First-principles data

OFR2 gives the Ta-Mo compound Ta₃Mo₅ (Imm2, No. 44) (remark: doubtful: it includes the strain energy of another functional's geometry) an enthalpy of formation of -0.15 eV atom⁻¹.
PBEsol predicts that the Ir-Co compound Ir₅Co₇ (P3m1, No. 156) (remark: not the ground state) has an enthalpy of formation of 0.07 eV atom⁻¹.